Computed values

formula  system  functional  remark  result
Cl-doped 2H-MoSe2 (P63/mmc) with 1.56% of Se sites substituted (5.0×10²⁰ cm⁻³)  bulk, supercell with neutral dopants, fixed undoped r2SCAN+rVV10 lattice, Wyckoff site symmetry 3m, spin-orbit coupling omitted  LAK on r²SCAN+rVV10 geometries  not checked against measurements; another form is close in energy, and other methods may prefer it; the sampled k-points may miss some valleys  Fermi level referenced to the CBM in the charged, jellium-compensated undoped cell with as many conduction electrons 0.109 eV
c-BN:Sn (F-43m) with Sn_B on 3.12% of B sites, 2.7×10²¹ cm⁻³  neutral dopants in a periodic supercell, undoped r2SCAN lattice parameters, without SOC  LAK on r²SCAN geometries  not checked against measurements  Fermi level referenced to the CBM in the charged, jellium-compensated undoped cell with as many conduction electrons 0.725 eV
CdTe (F-43m) with Al on 1.56% of the Cd sites (2.3×10²⁰ cm⁻³)  periodic array of neutral dopants, at the undoped r2SCAN+rVV10 lattice, no spin-orbit coupling  LAK on r²SCAN geometries  not checked against measurements  Fermi level referenced to the CBM in the charged, jellium-compensated undoped cell with as many conduction electrons 0.747 eV
Re-doped 2H-MoS2 (P63/mmc) with 4.17% of Mo sites substituted (7.7×10²⁰ cm⁻³)  layered bulk, periodic dopants (q = 0), undoped r2SCAN+rVV10 cell, w/o SOC  TASK on r²SCAN+rVV10 geometries  not checked against measurements  penetration of the Fermi level into the rigid conduction band of the undoped host filled with as many electrons 0.035 eV; Fermi-level DOS of the undoped crystal in the rigid-band approximation (RBA) at the same electron density n 1.1e+22 per eV per cm³
rutile GeO2 (P42/mnm) with Ta on 2.08% of the Ge sites (7.5×10²⁰ cm⁻³)  periodic array of neutral dopants, at the undoped r2SCAN lattice, no spin-orbit coupling  LAK on r²SCAN geometries  not checked against measurements; dopant states pin the Fermi level, so the carrier count is an estimate  Fermi energy EF above the conduction-band minimum (CBM) 0.121 eV
heavily O-doped InN (P6₃mc) at a doping level of 4.5×10²⁰ cm⁻³ (1.39% of N replaced)  neutral dopants in a periodic supercell, undoped r2SCAN lattice parameters, without SOC  TASK on r²SCAN geometries  not checked against measurements  Fermi energy EF above the conduction-band minimum (CBM) 1.172 eV
Zn2SnO4 (P4122) with a 3.12% Ce fraction on the Zn sublattice (7.7×10²⁰ cm⁻³)  ordered neutral dopants, site CN = 4 (O neighbors), undoped-host lattice (r2SCAN), w/o SOC  LAK on r²SCAN geometries  not checked against measurements; the relaxation didn't fully converge; the Fermi level is uncertain  Fermi energy EF above the conduction-band minimum (CBM) 0.917 eV
MgZnO2 (Pmc21) with Ce on 6.25% of the Zn sites (1.3×10²¹ cm⁻³)  ordered alloy, periodic array of neutral dopants, at the undoped r2SCAN lattice, no spin-orbit coupling  LAK on r²SCAN geometries  not checked against measurements  penetration of the Fermi level into the rigid conduction band of the undoped host filled with as many electrons 1.084 eV; Fermi-level DOS of the undoped crystal in the rigid-band approximation (RBA) at the same electron density n 2.3e+21 per eV per cm³
Ga_Zn-doped Zn2SnO4 (P4122) at 12.5% site fraction, 3.1×10²¹ Ga/cm³  neutral dopant in a periodic supercell, site coordinated by 6 O, undoped r2SCAN lattice parameters, site symmetry 2, without SOC  r²SCAN  not checked against measurements; another form is close in energy, and other methods may prefer it  penetration of the Fermi level into the rigid conduction band of the undoped host filled with as many electrons 1.912 eV; Fermi-level DOS of the undoped crystal in the rigid-band approximation (RBA) at the same electron density n 3.6e+21 per eV per cm³
AlSb (F-43m) with Te on 1.56% of the Sb sites (2.7×10²⁰ cm⁻³)  periodic array of neutral dopants, at the undoped r2SCAN+rVV10 lattice, no spin-orbit coupling  r²SCAN  not checked against measurements  Fermi level referenced to the CBM in the charged, jellium-compensated undoped cell with as many conduction electrons 0.114 eV
Cl-doped CdTe (F-43m, 2.3×10²⁰ cm⁻³, 1.56% of Te sites substituted)  periodic dopant array, charge state q = 0, cell fixed to the undoped r2SCAN+rVV10 lattice, no SOC  LAK on r²SCAN geometries  not checked against measurements  Fermi level referenced to the CBM in the charged, jellium-compensated undoped cell with as many conduction electrons 0.747 eV
CdTe (F-43m) with Al on 3.12% of the Cd sites (4.5×10²⁰ cm⁻³)  periodic array of neutral dopants, at the undoped r2SCAN+rVV10 lattice, no spin-orbit coupling  HSE06 on r²SCAN geometries  not checked against measurements  penetration of the Fermi level into the rigid conduction band of the undoped host filled with as many electrons 1.035 eV; Fermi-level DOS of the undoped crystal in the rigid-band approximation (RBA) at the same electron density n 1.6e+21 per eV per cm³
GaAlAs2 (P-4m2) with Si on 6.25% of the Al sites (6.8×10²⁰ cm⁻³)  ordered alloy, periodic array of neutral dopants, at the undoped r2SCAN lattice, no spin-orbit coupling  TASK on r²SCAN geometries  not checked against measurements; the sampled k-points may miss some valleys  Fermi level referenced to the CBM in the charged, jellium-compensated undoped cell with as many conduction electrons 0.459 eV
cubic ZnS (F-43m) doped with Al on 1.56% of the Zn sites (4.0×10²⁰ cm⁻³)  neutral dopants in a periodic supercell, undoped r2SCAN lattice parameters, without SOC  r²SCAN  not checked against measurements  Fermi energy EF above the conduction-band minimum (CBM) 0.727 eV
R3m InGaZnO4 with Y substituted for 6.25% of the Zn atoms (7.7×10²⁰ cm⁻³)  host crystal with unmixed Ga and Zn layers at its undoped r2SCAN lattice constants, regularly spaced neutral dopants, without spin-orbit effects  r²SCAN  not checked against measurements  penetration of the Fermi level into the rigid conduction band of the undoped host filled with as many electrons 1.000 eV; Fermi-level DOS of the undoped crystal in the rigid-band approximation (RBA) at the same electron density n 1.5e+21 per eV per cm³
Te-doped BP (F-43m, 6.7×10²⁰ cm⁻³, 1.56% of P sites substituted)  neutral dopants in a periodic supercell, undoped r2SCAN lattice parameters, without SOC  LAK on r²SCAN geometries  not checked against measurements  penetration of the Fermi level into the rigid conduction band of the undoped host filled with as many electrons 0.188 eV; Fermi-level DOS of the undoped crystal in the rigid-band approximation (RBA) at the same electron density n 5.4e+21 per eV per cm³